{"compound": "GeSb2Te4", "space_group": "#160", "method": "HSE06 hybrid DFT", "calculated least direct gap [eV]": 0.45}
{"compound": "Ca3In2O6", "space_group": "#26", "method": "r2SCAN meta-GGA", "shear modulus [GPa]": 57, "Young's modulus [GPa]": 150}
{"compound": "ZnIn2SnO6", "space_group": "#73", "method": "r2SCAN+rVV10", "shear modulus [GPa]": 64, "Young's modulus [GPa]": 171}
{"compound": "AgCuCdSiSe4", "space_group": "#82", "method": "HSE06 hybrid DFT", "calculated least direct gap [eV]": 1.41, "calculated band gap with spin-orbit coupling [eV]": 1.34}
{"compound": "CdInAlO4", "space_group": "#63", "system": "gap: HSE06, wavelength: 589, thickness: 500", "method": "r2SCAN with independent particles and HSE06's gap", "spread of the onset of absorption between polarisations [eV]": 0.80, "absorption coefficient at 589 nm [per μm]": 0.00, "limiting solar efficiency of a film 500 nm thick [%]": 1.5, "electronic permittivity by independent particles": 3.58, "Abbe number": 27.8}
{"compound": "RuPd15B8", "space_group": "#8", "method": "r2SCAN meta-GGA", "bulk modulus [GPa]": 187}
{"compound": "Cs2K2OBr2", "space_group": "#139", "method": "r2SCAN+rVV10", "net magnetic moment [μB/atom]": 0.00}
{"compound": "LaCuSi", "space_group": "#194", "method": "r2SCAN meta-GGA", "density [g/cm³]": 5.93, "energy above competing phases [meV/atom]": -41, "cohesive energy [eV/atom]": 4.83, "states at Fermi level [per eV per atom]": 0.30}
{"compound": "K3Al2As3", "space_group": "#11", "method": "r2SCAN+rVV10", "elongation of the equilibrium shape": 1.88, "flatness of the equilibrium shape": 1.09, "share of the equilibrium shape on its main form of face [%]": 27, "mean surface energy of the equilibrium shape [J/m²]": 0.41, "formation energy of a 5 nm particle [eV per atom]": -0.628, "sphericity of the equilibrium shape": 0.877}
{"compound": "TiTa4W3", "space_group": "Pmmm", "method": "GGA-PBEsol", "net magnetic moment [μB/atom]": 0.00}
{"compound": "CrV(P2O7)2", "space_group": "P1", "method": "r2SCAN+U+rVV10", "bulk modulus [GPa]": 70}
{"compound": "Ge2TeSe", "space_group": "R3m", "method": "r2SCAN+rVV10", "density [g/cm³]": 5.83, "energy above competing phases [meV/atom]": 53, "cohesive energy [eV/atom]": 3.42}
{"compound": "FeNi4", "space_group": "Cmmm", "system": "(151) surface", "method": "RPBE", "adsorption energy of H by RPBE [eV]": -0.43, "adsorption energy of OH by RPBE [eV]": -0.14, "adsorption energy of H less that of OH by RPBE [eV]": -0.30}
{"compound": "ilmenite NaSbO3", "space_group": "#148", "method": "r2SCAN+rVV10", "shear modulus [GPa]": 44, "Young's modulus [GPa]": 113}
{"compound": "(010)-oriented Cu2GeTeS2 surface", "space_group": "#44", "method": "r2SCAN+rVV10", "surface energy [J/m2]": 0.57}
{"compound": "(111)-oriented Zr5TaSi4 surface", "space_group": "#83", "method": "r2SCAN+rVV10", "work function [eV]": 4.16}